Simulation summary

hybrid DFT (HSE06) run on diamond cubic Si, S on a lattice site, charge +1, spin 1/2, about C3v symmetry, nucleus: Si with 4 Si at 2.36 Å, 5.87 Å from the atom with the most spin, mean of 9 alike (remark: the isotropic part lacks core polarization) finished: isotropic ²⁹Si hyperfine coupling a = -12.8 MHz, axial ²⁹Si hyperfine coupling b (A∥ = a + 2b) = -0.42 MHz
hybrid DFT (HSE06) run on zincblende SiGe, complex formed by a C dopant on a Si site and a Si vacancy, an ordered alloy, charge -1, spin 1/2, about Cs symmetry, nucleus: Si with 4 Ge at 2.40 to 2.41 Å, 2.41 Å from the atom with the most spin, mean of 2 alike (remark: the ground state is unsure; may be spin-contaminated; the isotropic part lacks core polarization) finished: isotropic ²⁹Si hyperfine coupling a = -21.1 MHz, axial ²⁹Si hyperfine coupling b (A∥ = a + 2b) = -5.97 MHz
DD-PBE0 on HSE06 geometries run on zincblende SiC, complex formed by an O dopant on a C site and a Si vacancy, 3C polytype, charge 0, spin 1, about C3v symmetry, nucleus: Si with 4 C at 1.83 to 1.91 Å, 1.83 Å from the atom with the most spin, mean of 6 alike (remark: the isotropic part lacks core polarization) finished: isotropic ²⁹Si hyperfine coupling a = 9.93 MHz, axial ²⁹Si hyperfine coupling b (A∥ = a + 2b) = -0.51 MHz
hybrid DFT (HSE06) run on beta-Si3N4, Si interstitial, charge +3, spin 1/2, about Cs symmetry, nucleus: Si with 3 N at 1.74 to 1.93 Å and 1 Si at 2.46 Å, part of the defect and with the most spin (remark: the isotropic part lacks core polarization) finished: isotropic ²⁹Si hyperfine coupling a = -1377 MHz, axial ²⁹Si hyperfine coupling b (A∥ = a + 2b) = -49.3 MHz
hybrid DFT (HSE06) run on alpha-quartz SiO2 (#154), complex formed by a Sn dopant on a Si site and an O vacancy, charge -1, spin 1/2, about C1 symmetry, nucleus: Si with 3 O at 1.63 to 1.64 Å, 2.7 Å from the atom with the most spin (remark: the isotropic part lacks core polarization) finished: isotropic ²⁹Si hyperfine coupling a = -816 MHz, axial ²⁹Si hyperfine coupling b (A∥ = a + 2b) = -30.9 MHz
hybrid DFT (HSE06) run on sinoite (Si2N2O), complex formed by a Si vacancy and an interstitial H atom, charge -2, spin 1/2, about C1 symmetry, nucleus: Si with 3 N at 1.63 to 1.77 Å and 1 O at 1.67 Å, 4.58 Å from the atom with the most spin (remark: the isotropic part lacks core polarization) finished: isotropic ²⁹Si hyperfine coupling a = -6.88 MHz, axial ²⁹Si hyperfine coupling b (A∥ = a + 2b) = -0.85 MHz